Calculated properties

| crystal | system | method | remark | shear DW energy (FK model) [eV/nm] | FK-model line energy of a tensile stacking boundary [eV/nm] | tensile domain wall width (Frenkel-Kontorova model) [nm] |
|---|---|---|---|---|---|---|
| R-type (parallel) bilayer GaSe sliding from the AbbA BccB state to the AbbA CaaC state | under a vertical pressure of 2 GPa, sites lettered from the bottom, anions in capitals | optB86b-vdW | not checked against measurements; sensitive to the choice of valence shells | 0.982 | 1.579 | 4.56 |